DFT results

Within HSE06, BaLuO6I (P312) (under biaxial strain of +3% in the (0001) plane, other dimensions fixed) (remark: without LO-TO splitting) is found to have a highest optical phonon frequency at Γ of 691 cm⁻¹. Ti3Sn (Pm-3m) (+0.8% biaxial strain in the (001) plane) was studied in PBEsol (remark: without LO-TO splitting), where its highest optical phonon frequency at Γ equals 255 cm⁻¹. Within r2SCAN, TiCo2In (Fm-3m) (remark: doubtful; without LO-TO splitting) is found to have a highest optical phonon frequency at Γ of 232 cm⁻¹. Within SevenNet-l3i5 (machine-learned potential), Ir2CuZn4 (Cmmm) (remark: without LO-TO splitting) is found to have a highest optical phonon frequency at Γ of 236 cm⁻¹. Bi2SO6 (Ccce) was studied in r2SCAN (remark: without LO-TO splitting), where its highest optical phonon frequency at Γ equals 1125 cm⁻¹. Within PBEsol, Ti5Co (P4/mmm) (remark: without LO-TO splitting) is found to have a highest optical phonon frequency at Γ of 298 cm⁻¹. Mg3Ti4Al (P4/mmm) was studied in HSE06 (remark: without LO-TO splitting), where its highest optical phonon frequency at Γ equals 312 cm⁻¹. CsCl-type KH (Pm-3m) was studied in PBEsol (remark: without LO-TO splitting), where its highest optical phonon frequency at Γ equals 424 cm⁻¹. ScZrTi2P2 (I4mm) was studied in PBEsol (remark: without LO-TO splitting), where its highest optical phonon frequency at Γ equals 361 cm⁻¹. Within HSE06, CaYC4 (Cmmm) (+2% uniaxial strain along [001]) (remark: without LO-TO splitting) is found to have a highest optical phonon frequency at Γ of 1868 cm⁻¹. Within HSE06, HfTiGe2O8 (Cm) (remark: without LO-TO splitting) is found to have a highest optical phonon frequency at Γ of 850 cm⁻¹. Rb2HgF5 (P4/mmm) was studied in HSE06 (remark: without LO-TO splitting), where its highest optical phonon frequency at Γ equals 451 cm⁻¹. Within HSE06, Mg4NiGa (I422) (remark: without LO-TO splitting) is found to have a highest optical phonon frequency at Γ of 291 cm⁻¹. Within optB86b-vdW, tetracobalt nitride (Pm-3m) (remark: without LO-TO splitting) is found to have a highest optical phonon frequency at Γ of 652 cm⁻¹. Within HSE06, ordered Hf0.5Ti0.5O2 (I4_1md) (uniaxial strain ε = +2.4% along [001]) (remark: without LO-TO splitting) is found to have a highest optical phonon frequency at Γ of 819 cm⁻¹. B3AlSb3As (Amm2) (at p = 1.5 GPa) was studied in r2SCAN (remark: without LO-TO splitting), where its highest optical phonon frequency at Γ equals 608 cm⁻¹.